First-principles data

| compound | space group | method | mean Bader basin volume (Tl) [Å³] | mean Bader basin volume (Er) [Å³] | mean Bader basin volume (Cr) [Å³] | mean Bader basin volume (O) [Å³] |
|---|---|---|---|---|---|---|
| TlErCr2O8 | P-3m1 | r2SCAN | 28.5 | 13.0 | 7.3 | 18.1 |